First-principles data

Calculations on hydrogen interstitial (H_i) in amorphous In-Zn oxide with In:Zn = 1:2 (sample #1 (156 atoms), Fermi level at the CBM, relative to ½H2) with r2SCAN (remark: a learned potential made the glass; the activation energy is too high, to judge by measurements) yield a sum of the lowest formation energy and the long-range migration barrier, charge +1 of -0.12 eV.

Calculations on hydrogen interstitial (H_i) in amorphous In-Ga oxide with In:Ga = 3:1 (sample #7 (180 atoms), Fermi level at the CBM, relative to ½H2) with HSE06 (relaxed in HSE06) (remark: a learned potential made the glass; the activation energy is too high, to judge by measurements) yield a sum of the lowest formation energy and the long-range migration barrier, charge +1 of 0.03 eV.

With r2SCAN, we obtain for a-In-Ga-Zn-O (In:Ga:Zn = 2:3:1) containing an H_i defect (sample #4 (174 atoms), Fermi level at the CBM, relative to ½H2) (remark: a learned potential made the glass; the activation energy is too high, to judge by measurements) a sum of the lowest formation energy and the long-range migration barrier, charge +1 of 0.07 eV.

With r2SCAN, we obtain for a-In-Ga-Zn-O (In:Ga:Zn = 2:1:2) containing an H_i defect (sample #3 (161 atoms), Fermi level at the CBM, relative to ½H2) (remark: a learned potential made the glass; the activation energy is too high, to judge by measurements) a sum of the lowest formation energy and the long-range migration barrier, charge +1 of -0.27 eV.